With r²SCAN+rVV10, we obtain for tetragonal Br3CdRb (I4/mcm) a ground-state exciton binding energy including lattice screening of 0.1243 eV, a lowest-exciton radius r_exc including lattice polarization of 8.9 Å, an upper phonon energy cutoff capturing nine-tenths of the lattice contribution to screening of 24 meV, a relative reduction in the lowest exciton's binding energy due to phonon screening of 47 % and a direct-exciton binding energy E_b divided by the energy ħω of the highest polar modes of 5.14.